First-principles data

At the HSE06 on r2SCAN geometries level, an O atom (bonded to 4 Zn at 1.95 to 2.14 Å) in amorphous Ga-Zn oxide (Ga:Zn = 1:5) (defect-free, quenched sample 5) (remark: such values missed their lab check; a learned potential made the glass) shows a quadrupole coupling C_Q of ¹⁷O of 1.63 MHz.

At the r2SCAN+rVV10 level, a free-standing (0001) film of 7 cation layers cut from α (corundum, R-3c) Al2O3 (indexed on a 4.8 × 4.8 × 13.0 Å cell, 2×2 cell, bare, doped with 1 Y for Al per 78 Å² cell, dopants in the outermost cation layer) (remark: not checked against measurements) shows a mean change on doping in the bond vectors of cation layer 1 (counted from the face near the dopants) of 0.13 Å, a mean change on doping in the bond vectors of cation layer 2 (counted from the face near the dopants) of 0.03 Å, a mean change on doping in the bond vectors of cation layer 3 (counted from the face near the dopants) of 0.01 Å, a mean change on doping in the bond vectors of cation layer 4 (counted from the face near the dopants) of 0.01 Å, a mean change on doping in the bond vectors of cation layer 5 (counted from the face near the dopants) of 0.00 Å and a mean change on doping in the bond vectors of cation layer 6 (counted from the face near the dopants) of 0.00 Å.